Computed values

N12 gives LuInTe2 (R3m) a lowest optical phonon frequency at Γ (imaginary shown as negative) of 51.90 1/cm.
r2SCAN+D4 predicts that Cs2LaAgI6 (P-3m1) has a calculated energy band gap of 2.90 eV.
PET-OMat-S (machine-learned potential) gives MnRuTi₂ (Fm3̄m, #225) a lowest optical phonon frequency at Γ (imaginary shown as negative) of 216.3 1/cm.
B3PW91 predicts that GaAl2As3 (Imm2) has a calculated minimum direct band gap of 2.571 eV.
DFT-HSE06 gives AlNbZr (P6₃/mmc, #194) a mean atomic volume of 18.6 Å³/atom.
DFT (LDA) gives AgSn2 (Fm-3m) (on the lattice of CuSn2) (remark: doubtful) a density of electronic states g(E) within roughly 0.2 eV on either side of the Fermi level of 0.435 states/eV per atom and a Fermi velocity averaged over the Fermi surface of 11.23 10⁵ m/s.
DFT-PBEsol gives ordered Sc₀.₅Ga₀.₅N (Cm, #8) (remark: without LO-TO splitting) a highest-frequency Γ mode without LO–TO splitting of 696 1/cm.
DFT-PBEsol gives F₆HgRbSc (P312, #149) (under uniaxial strain of +2.4% in the [112̄0] direction, other dimensions fixed) an E_strained − E_unstrained of 1.926 meV atom⁻¹ and a longitudinal stress in uniaxial tension (+) or compression (−) of 1.337 GPa.